Computed values

[DFT (PBEsol)] Ba5 Ca4 Sr4 (space group P-1, No. 2), neutral native Ba interstitial, 26-atom cell (remark: doubtful: the cells may differ in a second way, such as a distortion that only some of them made, so their differences needn't come from the stated change): D(E) averaged from about 0.4 eV below to about 0.4 eV above E_F = 1.378 states/eV per atom
[hybrid DFT (HSE06)] Cu5 Pt5 Y2 (space group Pmmm, No. 47), neutral missing Pt atom (next to 4 Cu, 5 Pt and 3 Y), 24-atom cell: D(E) averaged from about 0.4 eV below to about 0.4 eV above E_F = 0.275 states/eV per atom